DFT results

compound; symmetry; system; method; remark; result
ScInN2; R-3m; -1% biaxial strain in the (0001) plane; DFT (PBEsol); without LO-TO splitting; top optical phonon 593 cm-1
V5CN4; No. 87; -; DFT (PBEsol); -; density of states at the Fermi level 0.764 states/eV per atom
MoTiTe4; No. 123; +1.5% equibiaxial strain in (001), other strain components zero; hybrid DFT (HSE06); -; computed band gap 0.00 eV
Se; No. 12; pressurized to 6 GPa; DFT (r2SCAN); -; "longest distance from Se to its first shell of neighbours 2.989 Å; change in volume -8.462 %"